Computed values

Crystal	Case	Theory	Remark	Length of the activated jump [angstrom]	Maximum displacement of any glass atom between the initial and final states of the hop [angstrom]	Migration energy Em for that individual jump from its shallower side, computed with coarser settings [eV]	Energy barrier for that single jump from its lower-energy side at coarser settings [eV]
organosilicate glass (SiCOH) with CH3/Si = 2/3 (Si27C18O45H54 model)	one HCl molecule, at the bottleneck of one simulation cell, centered 1.39 Å from the nearest atom of the unperturbed glass, shortest guest–host contact H···O 1.99 Å	r2SCAN+rVV10	the glass is a bond-switching model	7.4	1.1	0.69	0.78
Si2N2O in non-crystalline form	one Kr atom, migration bottleneck of one amorphous cell, 5 Si, 4 N and 1 O in the ring, nearest atom of the unperturbed glass 2.04 Å from the centre, shortest contact Kr···Si = 2.46 Å	r2SCAN+rVV10	a learned potential made the glass	5.3	0.8	2.82	4.42